At the PBEsol level, the (11$\bar{2}$0) surface plane of TaWN$_2$ in P$\bar{6}$m2 (d$_{slab}$ = 4.3 Å) shows a N(E) within ~0.2 eV of E$_F$ of 0.908 states/eV per atom.
At the PBE level, Pd$_5$Ni in P$\bar{3}$m1 shows a N(E) within ~0.2 eV of E$_F$ of 1.681 states/eV per atom, a spin polarisation of the electronic states near the Fermi level of -41.84 % and a maximum atom-resolved spin moment of 0.962 μB.
At the PBEsol level, the (100) surface plane of TaNbCN in Imm2 (d$_{slab}$ = 4.5 Å) shows a N(E) within ~0.2 eV of E$_F$ of 0.741 states/eV per atom.
According to PBE+rVV10L, the (100) surface of orthorhombic TiNiSi in Pnma (12.3 Å film) has a N(E) within ~0.2 eV of E$_F$ of 0.607 states/eV per atom.
According to revPBE, the (001) surface plane of Mn$_2$AlSb in P2$_1$ (d$_{slab}$ = 14.8 Å) has a N(E) within ~0.2 eV of E$_F$ of 0.650 states/eV per atom, a spin polarisation of the electronic states near the Fermi level of -35.89 % and a maximum atom-resolved spin moment of 3.673 μB.
According to optB88-vdW, the (001) surface of Ag2Cd in Immm (9.0 Å film) has a N(E) within ~0.2 eV of E$_F$ of 0.272 states/eV per atom.
According to PBEsol, the (11$\bar{2}$0) surface plane of Li$_2$Mg$_4$CoAu in R$\bar{3}$m (d$_{slab}$ = 11.3 Å) has a N(E) within ~0.2 eV of E$_F$ of 0.562 states/eV per atom.
At the PBEsol level, γ-TiCu in P4/nmm shows a N(E) within ~0.2 eV of E$_F$ of 0.616 states/eV per atom and a ⟨v$_F$⟩ of 3.655 10⁵ m/s.
At the PBEsol level, the (100) surface plane of HgLiTe in Pnma (d$_{slab}$ = 11.8 Å) (remark: doubtful: the cells may differ in a second way, such as a distortion that only some of them made, so their differences needn't come from the stated change) shows a N(E) within ~0.2 eV of E$_F$ of 0.116 states/eV per atom.
According to PBEsol, the (11$\bar{2}$0) surface plane of LuSi$_2$ in P6/mmm (d$_{slab}$ = 4.1 Å) has a N(E) within ~0.2 eV of E$_F$ of 0.773 states/eV per atom.
At the LDA level, PbBi in Fm$\bar{3}$m (remark: doubtful) shows a N(E) within ~0.2 eV of E$_F$ of 0.703 states/eV per atom.
According to LDA, W$_2$MoGeSi$_5$ in Fmm2 (remark: doubtful) has a N(E) within ~0.2 eV of E$_F$ of 0.094 states/eV per atom.
At the LDA level, the (100) surface of Hf4CN2 in I4/mmm (4.5 Å film) shows a N(E) within ~0.2 eV of E$_F$ of 0.342 states/eV per atom.
At the PBE level, the (10$\bar{1}$0) surface plane of Ti$_4$Al$_2$CN in P$\bar{3}$m1 (d$_{slab}$ = 5.3 Å) shows a N(E) within ~0.2 eV of E$_F$ of 0.831 states/eV per atom.
At the LDA level, the (11$\bar{2}$0) surface plane of NiSnSb$_2$ in R3m (d$_{slab}$ = 8.3 Å) shows a N(E) within ~0.2 eV of E$_F$ of 0.513 states/eV per atom.
According to PBE, the (10$\bar{1}$0) surface plane of Hf$_2$TiC$_3$ in P$\bar{3}$m1 (d$_{slab}$ = 5.5 Å) has a N(E) within ~0.2 eV of E$_F$ of 0.499 states/eV per atom.